Calculated properties

Formula	Case	Theory	Remark	Piezoelectric constant d33 [pm/V]	Piezoelectric constant d31 [pm/V]	Piezoelectric constant d32 [pm/V]	Piezoelectric constant d15 [pm/V]	Piezoelectric constant d24 [pm/V]	Piezoelectric constant d33,f of a clamped film (along c) [pm/V]
polar orthorhombic (Pca21) HfO2 with La on 12.5% of the cation sites and compensating vacancies on 3.12% of the O sites, with the dopants filling adjacent cation planes in turn, normal to the polar phase's b axis	stress-free, Hf28La4O62 cell, single domain, axis 1 the long one and 3 along the polarization as counted from fluorite	LDA	not checked against measurements	-9.2	9.2	-5.9	6.1	9.8	-7.05